Compound & Theory & Remark & Result \\
\hline
Al3Pd on amorphous Al2O3 & DFT (r2SCAN) & a learned potential made the glass; this method failed a lab check: effective work function on HfO₂ & WF_eff 3.631 eV \\
P-3m1 PtS2(0001) on F-43m BAs(111)B & r²SCAN+rVV10 & - & work of separation per unit area 0.76 J/m^2; closest atomic contact across the interface 1.93 Å; interface dipole (ID) 0.32 eV \\